Simulation summary

Crystal	Symmetry	Method	Bulk modulus [GPa]
Sn5GeSi2C2	Cm	PET-MAD-S 1.6 (machine-learned potential)	76